Calculated properties

Q: What does HISS give for a complex of an interstitial hydrogen atom and silicon-site phosphorus in α-quartz SiO2 (spin state with total moment 0 μB for defect charge 0 and 1 μB for defect charge -1) (remark: one charge is never the lowest (negative U); one vibration describes it poorly; from an extrapolated curve; such values missed their lab check)?
A: The Huang Rhys factor (charge -1, from the geometry of charge 0) is 100.

Q: What does HISS give for a complex of an interstitial hydrogen atom and oxygen-site fluorine in α-Al2O3 (spin magnetic moments of 0 and 1 μB in charge states +2 and +1, respectively, metastable in charge state +2) (remark: one charge is never the lowest (negative U); the pair isn't bound at some charges; one vibration describes it poorly; from an extrapolated curve; such values missed their lab check)?
A: The Huang Rhys factor (charge +1, from the geometry of charge +2) is 61.

Task: estimate the r2SCAN result for an interstitial hydrogen atom in cuprite Cu2O (spin magnetic moments of 1 and 0 μB in charge states 0 and -1, respectively, metastable in charge state 0) (remark: one vibration describes it poorly; such values missed their lab check).
Answer: Huang Rhys factor (charge 0, from the geometry of charge -1) 6.4, effective phonon energy (charge 0, along the 0/-1 configuration coordinate) 12 meV, Huang Rhys factor (charge -1, from the geometry of charge 0) 5.6, effective phonon energy (charge -1, along the 0/-1 configuration coordinate) 14 meV and emission width at 0 K (electron capture at charge 0) 0.12 eV

Q: What does DD-r2SCAN give for a complex of an interstitial chlorine atom and a substitutional arsenic atom in diamond cubic Si (spin magnetic moments of 1 and 0 μB in charge states +1 and 0, respectively, metastable in charge state 0) (remark: one charge is never the lowest (negative U); one vibration describes it poorly; such values missed their lab check)?
A: The Huang Rhys factor (charge +1, from the geometry of charge 0) is 18, the effective phonon energy (charge +1, along the +1/0 configuration coordinate) is 17 meV, the Huang Rhys factor (charge 0, from the geometry of charge +1) is 12, the effective phonon energy (charge 0, along the +1/0 configuration coordinate) is 16 meV, the emission width at 0 K (electron capture at charge +1) is 0.03 eV and the emission width at 0 K (hole capture at charge 0) is 0.06 eV.

Q: What does DD-r2SCAN give for a complex of the hafnium vacancy and hafnium-site tungsten in monoclinic HfO2 in #14 (spin state with total moment 0 μB for defect charge 0 and 1 μB for defect charge -1) (remark: one charge is never the lowest (negative U); one vibration describes it poorly; from an extrapolated curve; such values missed their lab check)?
A: The Huang Rhys factor (charge 0, from the geometry of charge -1) is 49.

Q: What does HSE06 give for zinc-site iridium in wurtzite ZnO in #186 (spin state with total moment 2 μB for defect charge +1 and 3 μB for defect charge 0) (remark: a lower electronic state was found; one vibration describes it poorly; such values missed their lab check)?
A: The Huang Rhys factor (charge +1, from the geometry of charge 0) is 40, the effective phonon energy (charge +1, along the +1/0 configuration coordinate) is 35 meV, the effective phonon energy (charge 0, along the +1/0 configuration coordinate) is 32 meV and the emission width at 0 K (hole capture at charge 0) is 0.31 eV.